DFT results

| Crystal | Theory | Remark | Result |
|---|---|---|---|
| copper dialuminide (211) (I4/mcm) on a ScAl3N4(010) (Cm) [wurtzite (11-20)] substrate | r2SCAN+rVV10 | this method failed a lab check: work of separation | work of interfacial separation 2.03 J m⁻² |
| P63/mmc NiSb(10-11) on P4/mmm MnAl(001) | r2SCAN+rVV10 | - | work of interfacial separation 3.61 J m⁻²; shortest interatomic distance across the interface 2.40 Å; contact potential difference Φ(NiSb) − Φ(MnAl) -0.0105 eV |
| YGe3(010) (Cmcm) on an iridium(110) (Fm-3m) substrate | r2SCAN+rVV10 | - | work of interfacial separation 4.73 J m⁻²; shortest interatomic distance across the interface 2.35 Å; contact potential difference Φ(YGe3) − Φ(Ir) -0.0927 eV |
| Fm-3m Pt(111) on Pm-3m Fe4N(111) | r2SCAN+rVV10 | - | work of interfacial separation 5.29 J m⁻²; shortest interatomic distance across the interface 2.58 Å; contact potential difference Φ(Pt) − Φ(Fe4N) 0.987 eV |